Computed values

crystal	space group	system	theory	remark	result
monoclinic F4 O2 Os1 Rb2	C2/m	+2.25% shear strain between [010] and [100]	r2SCAN+D3(BJ)-ATM	-	elastic strain energy 0.451 meV/atom; shear stress 0.399 GPa
tetragonal Mg1 Sn1 Ti2	P4/mmm	on the lattice of MgSc2Sn	revTPSS	doubtful	magnetic moment per atom 0.2 μ_B/atom
trigonal C1 La2	P$\bar{3}$m1	on the lattice of Y2C	HSE06	-	calculated electronic band gap 0.0 eV
monoclinic Hf2 O8 Si1 Sn1	C2/m	-	PBEsol	-	lowest zone-centre optic mode frequency (negative when imaginary) 62.85 cm-1; direction-averaged optical dielectric constant 4.552; long-wavelength refractive index n$_∞$ averaged over polarisation directions 2.134
monoclinic Ca1 Mg5 Se6	C2/m	at 8 GPa	r2SCAN	without LO-TO splitting	highest phonon wavenumber at q = 0 (without LO–TO splitting) 352 cm-1
Mg5S3Se2	Cm	-	BLYP	doubtful	directional harmonic mean hole mass ⟨1/m$_h$*⟩⁻¹ 1.056 m₀
rhombohedral Al3 B2 Sb5	R3m	-	HSE06	-	calculated E$_g$ (direct) 0.265 eV
tetragonal Cs1 Nb1 Te4 Tl2	I$\bar{4}$2m	-	PET-OMat-S+D3(BJ) (machine-learned potential)	-	C$_{44}$ 4.55 GPa; Poisson's ratio (Voigt–Reuss–Hill average) 0.331; v$_L$ (polycrystal) 1.973 km s⁻¹; transverse elastic wave velocity in the polycrystal 0.992 km s⁻¹; Debye temperature Θ$_D$ from the average sound velocity 98.33 K